Simulation summary

amorphous InGaZnO4 of low density (5.53 g/cm³), O atom (bonded to 1 In, 1 Ga and 2 Zn; 2.57 Å from the defect) at an O vacancy (charge 0; the missing O was bonded to 3 In and 1 Zn; nearest metals In at 1.7 Å, Zn at 2.0 Å, In at 2.5 Å, In at 2.9 Å and In at 2.9 Å); r2SCAN meta-GGA (remark: not checked against measurements; a learned potential made the glass; with the core hole its sign may differ); initial-state oxygen 1s core-electron binding energy minus its mean value in the film without defects 0.12 eV; initial-state O 1s core-level binding energy shift relative to the same atom in the defect-free structure 0.19 eV